Simulation summary

2H-NbS2 (space group P63/mmc, hexagonal), two-dimensional crystal, 1-layer-thick film by r2SCAN+D3(BJ) -> vacuum work function 6.23 eV